Calculated properties

Crystal & Symmetry & System & Functional & Remark & Result \\
\hline
TaBr$_4$Cl + HCl → TaBr$_3$Cl$_2$ + HBr (gas-phase protonolysis) & - & - & ωB97M-V//ωB97X-D3(BJ) & this method missed its lab check on transition metals' reaction enthalpies & reaction enthalpy at 298 K -5.2 kJ/mol; Gibbs energy of reaction at 100 °C and 1 bar -4.2 kJ/mol; Gibbs energy of reaction at 200 °C and 1 bar -4.1 kJ/mol; Gibbs energy of reaction at 300 °C and 1 bar -4.0 kJ/mol; Gibbs energy of reaction at 400 °C and 1 bar -4.0 kJ/mol \\
4H-SiC & P63mc & Al on Si's site next to B on C's site, 4H polytype, charge -1, spin 1/2, on the hexagonal site of Si and the quasi-cubic site of C, about Cs symmetry, nucleus: Al with 3 C at 1.96 Å and 1 B at 2.12 Å, part of the defect, 2.12 Å from the atom with the most spin & PBEsol on HSE06 geometries & the isotropic part lacks core polarization & isotropic ²⁷Al hyperfine coupling a 59.4 MHz; axial ²⁷Al hyperfine coupling b (A∥ = a + 2b) 24.9 MHz \\
gas-phase reaction Mo(cyclo[CH2CHCHCHCHCHCH])(CO)2 + Si(OH)3(Si(OH)3) → Mo(cyclo[CH2CHCHCHCHCHCH])(Si(OH)3)2(CO)2 & - & second reactant: a molecular model of an oxygen vacancy, which is an Si-Si bond; surface modeled: silica & ωB97X-D3(BJ) & - & Si-Si distance (broken bond, in the product) 2.95 Å; Si-Si Mayer bond order (broken bond, in the product) 0.16; Mo-Si distance (shorter new bond in the product) 2.51 Å; Mo-Si Mayer bond order (shorter new bond in the product) 0.75; Mo-Si distance (longer new bond in the product) 2.52 Å; Mo-Si Mayer bond order (longer new bond in the product) 0.74 \\
gas-phase ion-pair formation e⁻ + TeCl(NHtBu) → Te(NHtBu)⁺ + Cl⁻ + e⁻ & - & - & CCSD(T)//ωB97X-D3(BJ) & not checked against measurements; a ground state's spin is unsure & thermochemical threshold energy at 0 K 6.63 eV \\
hexagonal VN & P$\bar{6}$m2, No. 187 & interstitial Cl diffusion, at rest Cl takes a site of N and pushes that atom out, in the fastest direction, along [001] & r2SCAN+rVV10 + harmonic transition-state theory on rescaled r2SCAN geometries and vibrations & not checked against measurements; the lowest interstitial has a host atom off its site, which may take a high barrier to reach; in the undisturbed crystal it would dissolve less, bind to vacancies much more strongly and perhaps move faster; the small cell strains the interstitial, raising its energy; the small cell strains the saddle, raising its energy; one saddle of the network is mostly a move of host atoms, with an assumed prefactor; a lower path may have been missed; most of the impurity would be trapped at vacancies, so a measured diffusivity would be lower & log10 of the diffusivity in m²/s (100 °C) -76.6; log10 of the diffusivity in m²/s (400 °C) -45.4; log10 of the diffusivity in m²/s (800 °C) -30.9; activation energy of diffusion (Arrhenius slope at 400 °C) 5.20 eV; log10 of the diffusion prefactor D0 in m²/s (400 °C) -6.5 \\
amorphous indium-zinc oxide (1:1 In:Zn) & - & O atom (bonded to 2 In and 2 Zn; 3.86 Å from the defect) at interstitial H (charge +1; as a hydroxyl; nearest metals In at 2.6 Å, In at 2.7 Å, In at 2.7 Å, In at 2.8 Å and In at 2.9 Å) & r2SCAN meta-GGA & not checked against measurements; a learned potential made the glass; without the cell's charged background, about 0.2 eV higher per unit of positive charge; with the core hole its sign may differ & initial-state O 1s binding-energy shift (relative to its element's mean in the defect-free film) 0.30 eV; initial-state O 1s binding-energy shift (relative to the same atom without the defect) 0.17 eV \\
wurtzite GaN co-doped with Zn (8.33% of cation sites) and Hf (8.33% of cation sites) & - & (0001) film at -2% biaxial strain, one quasi-random Ga40Zn4Hf4N48 cell, lowest unconstrained path found for polarization reversal in 48 formula units & DFT-LDA & not checked against measurements & switching barrier 117.0 meV per formula unit \\
wurtzite ZnO & P63mc & Ag on Zn's site next to Sn on Zn's site, charge +2, spin 1/2, about C1 symmetry, nucleus: Zn with 4 O at 1.96 to 1.98 Å, 3.47 Å from the atom with the most spin & HSE06 hybrid DFT & the sign means little, as η is near 1 & quadrupole coupling eQVzz/h of ⁶⁷Zn 2.06 MHz; field-gradient asymmetry η 0.91 \\